First-principles data

r2SCAN+rVV10//rev-vdW-DF2 gives the reaction Ru(cymene)(tmm)(g) + 14 NH3(g) → Ru(s) + 14 HCN(g) + 24 H2(g) (cymene: p-cymene, tmm: trimethylenemethane) (remark: this method missed its lab check, putting depositions too far uphill) an electronic reaction energy ΔE_r of 34.12 eV, a Gibbs free energy change at 200 °C for gaseous reactants and products each at 1 bar of 13.86 eV, a Gibbs free energy change at 300 °C for gaseous reactants and products each at 1 bar of 10.79 eV and a Gibbs free energy change at 400 °C for gaseous reactants and products each at 1 bar of 7.66 eV.

optB88-vdW//rev-vdW-DF2 predicts that the reaction NbCp(CO)4(g) + 2 SiHCl3(g) + 17/6 H2(g) → NbSi2(s) + 5/3 CH3CCH(g) + 4 CO(g) + 6 HCl(g) (remark: this method missed its lab check, putting depositions too far uphill) has an electronic reaction energy ΔE_r of 9.39 eV, a Gibbs free energy change at 200 °C for gaseous reactants and products each at 1 bar of 4.92 eV, a Gibbs free energy change at 300 °C for gaseous reactants and products each at 1 bar of 4.03 eV and a Gibbs free energy change at 400 °C for gaseous reactants and products each at 1 bar of 3.16 eV.

r2SCAN+rVV10//rev-vdW-DF2 gives the net ALD reaction TaF5(g) + 13/2 Si2H6(g) → TaSi2(s) + 39/4 SiH4(g) + 5/4 SiF4(g) (remark: this method missed its lab check, putting depositions too far uphill) an electronic reaction energy ΔE_r of -3.91 eV, a Gibbs free energy change at 200 °C for gaseous reactants and products each at 1 bar of -5.29 eV, a Gibbs free energy change at 300 °C for gaseous reactants and products each at 1 bar of -5.55 eV and a Gibbs free energy change at 400 °C for gaseous reactants and products each at 1 bar of -5.78 eV.

rev-vdW-DF2 gives the overall ALD reaction MoI4(g) + 2 CH3OH(g) → Mo(s) + 2 HCHO(g) + 4 HI(g) (remark: this method missed its lab check, putting depositions too far uphill) an electronic reaction energy ΔE_r of 3.27 eV, a Gibbs free energy change at 200 °C for gaseous reactants and products each at 1 bar of 0.82 eV, a Gibbs free energy change at 300 °C for gaseous reactants and products each at 1 bar of 0.44 eV and a Gibbs free energy change at 400 °C for gaseous reactants and products each at 1 bar of 0.06 eV.

optB88-vdW//rev-vdW-DF2 predicts that the reaction Rh(C2H4)2(acac)(g) + 3/4 CH3OH(g) → Rh(s) + 2 C2H4(g) + 3/2 C2H2(g) + 11/4 CO(g) + 7/2 H2(g) (acac: acetylacetonate) (remark: this method missed its lab check, putting depositions too far uphill) has an electronic reaction energy ΔE_r of 7.81 eV, a Gibbs free energy change at 200 °C for gaseous reactants and products each at 1 bar of 1.17 eV, a Gibbs free energy change at 300 °C for gaseous reactants and products each at 1 bar of 0.02 eV and a Gibbs free energy change at 400 °C for gaseous reactants and products each at 1 bar of -1.13 eV.

RPBE//rev-vdW-DF2 predicts that the reaction RhF6(g) + 5 SiH2I2(g) → RhSi(s) + 3/2 SiF4(g) + 5/2 SiI4(g) + 5 H2(g) (remark: this method missed its lab check, putting depositions too far uphill) has an electronic reaction energy ΔE_r of -15.56 eV, a Gibbs free energy change at 200 °C for gaseous reactants and products each at 1 bar of -16.73 eV, a Gibbs free energy change at 300 °C for gaseous reactants and products each at 1 bar of -16.94 eV and a Gibbs free energy change at 400 °C for gaseous reactants and products each at 1 bar of -17.17 eV.

optB88-vdW//rev-vdW-DF2 predicts that the reaction Ir(MeCp)(cod)(g) + 9/2 CH3CH2OH(g) → Ir(s) + 9/2 CH3CHO(g) + 7 C2H4(g) (cod: 1,5-cyclooctadiene) (remark: this method missed its lab check, putting depositions too far uphill) has an electronic reaction energy ΔE_r of 5.21 eV, a Gibbs free energy change at 200 °C for gaseous reactants and products each at 1 bar of -0.77 eV, a Gibbs free energy change at 300 °C for gaseous reactants and products each at 1 bar of -1.84 eV and a Gibbs free energy change at 400 °C for gaseous reactants and products each at 1 bar of -2.91 eV.

r2SCAN+rVV10//rev-vdW-DF2 predicts that the reaction Pt(CH3)3Cp(g) + SiH3CH3(g) → PtSi(s) + CpH(g) + 2 C2H4(g) + 3 H2(g) (remark: this method missed its lab check, putting depositions too far uphill) has an electronic reaction energy ΔE_r of -0.08 eV, a Gibbs free energy change at 200 °C for gaseous reactants and products each at 1 bar of -2.78 eV, a Gibbs free energy change at 300 °C for gaseous reactants and products each at 1 bar of -3.25 eV and a Gibbs free energy change at 400 °C for gaseous reactants and products each at 1 bar of -3.72 eV.